First-principles data

Ga₇Al₃ (C2/m), (100) facet, film 7.4 angstroms in thickness
functional: HSE12s
vacuum work function: 4.20 eV

In₂SSeTe (Cm)
functional: rVV10
lattice parameter a: 6.978 Å
unit-cell edge length b: 4.034 Å
c-axis lattice parameter: 9.767 Å
ρ: 5.657 g/cm3
mean NN distance: 2.802 Å
β angle of the conventional unit cell: 90.04 °